DFT results

With DFT (PBE), we obtain for a (100) slab of tetragonal CdSrGeTe4 (space group P-42m) (12.6 Å film) an E_surf of 0.13 J/m2.
With PW91, we obtain for a (110) slab of B2 CdAg (7.0 Å film) (remark: doubtful: it includes the strain energy of another functional's geometry) an E_surf of 0.73 J/m2.
Calculations on the (110) surface of Li (space group Im-3m) (7.3 Å film) with MEAM (force field) yield an E_surf of 0.38 J/m2.
Calculations on a (010) slab of monoclinic Sn2Ge2SeTe3 (space group Cm) (4.3 Å film) with PET-OMat-S (machine-learned potential) yield an E_surf of 0.16 J/m2.
With MACE-MPA-0 (machine-learned potential), we obtain for the (010) surface of LuRuB4 (space group Pbam) (17.1 Å film) an E_surf of 2.65 J/m2.
With DFT (PBEsol), we obtain for a (10-10) slab of hexagonal Ni2Ge (space group P6_3/mmc) (13.8 Å film) an E_surf of 1.88 J/m2.
With DFT (PBEsol), we obtain for a (110) slab of tetragonal Al2NiRh (space group P4/mmm) (6.2 Å film) an E_surf of 1.88 J/m2.
With PBE+D3, we obtain for a (001) slab of γ-AlLiO2 (6.3 Å film) (remark: doubtful: it includes the strain energy of another functional's geometry) an E_surf of 1.90 J/m2.
With MACE-MPA-0 (machine-learned potential), we obtain for a (100) slab of C11b Al2Fe (7.4 Å film) an E_surf of 2.03 J/m2.
Calculations on a (11-20) slab of anti-CdCl2-type Cs2O (space group R-3m) (6.2 Å film) with DFT-LDA (remark: doubtful: it includes the strain energy of another functional's geometry) yield an E_surf of 0.29 J/m2.
With DFT-LDA, we obtain for a (111) slab of fcc Ag (16.8 Å film) (remark: doubtful: it includes the strain energy of another functional's geometry) an E_surf of 1.15 J/m2. When Ag (Fm-3m) is measured, the mean surface energy is 1.14 J/m² (crystal-vapor).
Calculations on a (0001) slab of trigonal Te (7.9 Å film) with r2SCAN meta-GGA yield an E_surf of 0.56 J/m2.
With DFT (PBE), we obtain for the (001) surface of MnP-type IrSi (space group Pnma) (12.6 Å film) an E_surf of 2.16 J/m2.
With PET-OMAD-S (machine-learned potential), we obtain for the (100) surface of Ga2AlP3 (space group Imm2) (7.7 Å film) an E_surf of 0.92 J/m2.
Calculations on a (11-20) slab of trigonal V2ZrCN2 (space group P3m1) (7.6 Å film) with DFT (PBEsol) yield an E_surf of 2.43 J/m2.
With MACE-MPA-0 (machine-learned potential), we obtain for a (11-20) slab of trigonal ordered GaP0.5Sb0.5 (space group P3m1) (6.1 Å film) an E_surf of 0.39 J/m2.
Calculations on a (111) slab of cubic MnCo3 (space group Pm-3m) (5.9 Å film) with PET-OMat-S (machine-learned potential) yield an E_surf of 2.34 J/m2.
Calculations on a (10-10) slab of hexagonal MoVN2 (space group P6_3/mmc) (4.8 Å film) with PET-OMat-S (machine-learned potential) yield an E_surf of 2.12 J/m2.
Calculations on a (11-20) slab of rhombohedral Zn3HgCdS5 (space group R3m) (3.9 Å film) with DFT (PBEsol) yield an E_surf of 0.31 J/m2.
Calculations on a (10-10) slab of wurtzite GaAs (14.0 Å film) with DFT-LDA (remark: doubtful: it includes the strain energy of another functional's geometry) yield an E_surf of 0.70 J/m2. In experiments on GaAs (F-43m), the surface energy is 0.87 J/m² ((110) face, fracture energy, fracture experiments).
Calculations on the (11-20) surface of CrMo3C2N2 (space group P-6m2) (7.1 Å film) with SevenNet-l3i5 (machine-learned potential) yield an E_surf of 2.57 J/m2.
With rev-vdW-DF2, we obtain for a (001) slab of α-MgH2 (space group P4_2/mnm) (12.0 Å film) (remark: doubtful: it includes the strain energy of another functional's geometry) an E_surf of 0.82 J/m2.
Calculations on a (100) slab of orthorhombic Ga2S2Se (space group Imm2) (5.6 Å film) with DFT (PBE) yield an E_surf of 0.36 J/m2.
With DFT (PBEsol), we obtain for a (11-20) slab of rhombohedral CoRh (space group R-3m) (7.8 Å film) an E_surf of 2.62 J/m2.
Calculations on a (110) slab of cubic Rb2SiF6 (space group Fm-3m) (12.2 Å film) with DFT (PBE) yield an E_surf of 0.17 J/m2.
With DFT-LDA, we obtain for the (110) surface of TiTaRu2 (space group P4/mmm) (8.7 Å film) (remark: doubtful: it includes the strain energy of another functional's geometry) an E_surf of 2.71 J/m2.
Calculations on a (10-10) slab of L11 CuNi (space group R-3m) (5.7 Å film) with MACE-MPA-0 (machine-learned potential) yield an E_surf of 1.94 J/m2.
With PET-MAD-S 1.6 (machine-learned potential), we obtain for a (001) slab of orthorhombic BiAu3 (space group Pmmn) (12.3 Å film) an E_surf of 0.47 J/m2.
Calculations on a (010) slab of orthorhombic ordered WGe0.5Si1.5 (space group Amm2) (4.6 Å film) with PET-OMat-S (machine-learned potential) yield an E_surf of 1.86 J/m2.
Calculations on the (010) surface of BaAg2TiS4 (space group I222) (7.0 Å film) with rev-vdW-DF2 (remark: doubtful: it includes the strain energy of another functional's geometry) yield an E_surf of 0.38 J/m2.
Calculations on a (110) slab of tetragonal TeSe (space group P4/mmm) (14.3 Å film) with PW91 (remark: doubtful: it includes the strain energy of another functional's geometry) yield an E_surf of 0.12 J/m2.
With PET-OMat-S (machine-learned potential), we obtain for a (100) slab of AuCsBr3 perovskite (space group I4/mmm) (4.0 Å film) an E_surf of 0.08 J/m2.